DFT results

Crystal  Symmetry  Functional  Bulk modulus [GPa]
WCdN<sub>2</sub>  No. 194  r²SCAN  197